Calculated properties

The (11-20) surface of Zn2BeSe2Te [P3m1, No. 156] (thickness t = 9.9 Å) was studied in DFT (r2SCAN), where its electron affinity equals 3.37 eV.
Within DFT (r2SCAN), Au3Ag2Zn2 [C2/m] is found to have a density of states within about 0.2 eV of the Fermi energy of 0.252 states/eV per atom.
Within DFT (r2SCAN), the (001) surface of Al2NiTi [Cmcm, No. 63] (thickness t = 15.6 Å) is found to have a WF of 4.06 eV.
Within hybrid DFT (HSE06), a neutral Au self-interstitial (Au_{i}) in Zn4Au3Ba2Ge [P-4m2, No. 115] (relative to the pure elements, supercell of 30 atoms) (remark: doubtful: it includes the strain energy of another functional's geometry) is found to have a defect formation enthalpy ΔHf of 1.08 eV.